Calculated properties

r2SCAN+rVV10//rev-vdW-DF2 predicts that the reaction Ru(EtCp)2* → Ru(EtCp)* + (EtCp)* on Ru(0001) precovered with 10.1 H per nm² (1.59 nm² cell) (remark: the same calculation in rev-vdW-DF2 missed its lab check on clean surfaces' barriers; the search may have missed a lower arrangement of the layer; DFT didn't follow the whole path) has an activation energy (E<sub>a</sub>) relative to the adsorbed reactant state of 1.55 eV.
rev-vdW-DF2 predicts that the reaction Cu(dmap)2* → Cu(CH3N(CH3)CH2C(CH3)O)(dmap)* + H* on Al-terminated θ-CuAl2(001) precovered with 3.8 CH3 per nm² (1.83 nm² cell, dmap: 1-dimethylamino-2-propoxide) (remark: this method missed its lab check on clean surfaces' barriers; the surface itself rearranges; the layer rearranges into a higher form than its reference, and a lower one may exist; the barrier may be too high, as the path starts above the reactants' lowest state; the search may have missed a lower arrangement of the layer) has an activation energy (E<sub>a</sub>) relative to the adsorbed reactant state of 1.68 eV.
RPBE//rev-vdW-DF2 gives the reaction cyclo[CCCCCH(O)CH]* → CCHCH(O)CCC* on Mo(110) an activation energy (E<sub>a</sub>) relative to the adsorbed reactant state of 0.48 eV.
r2SCAN+rVV10//rev-vdW-DF2 gives the elementary step CH<sub>2</sub>N* + * → HCN* + H* on Ir(111) (remark: the same calculation in rev-vdW-DF2 missed its lab check; the saddle is mainly another motion than the bond's breaking) an activation energy (E<sub>a</sub>) relative to the adsorbed reactant state of 1.05 eV.